Computed values

- Y2SbSe in Pmmn: r2SCAN+rVV10 mean atomic volume 27 Å3/atom
- Rb2Li4BiSb in Pmm2: r2SCAN+rVV10 mean atomic volume 30 Å3/atom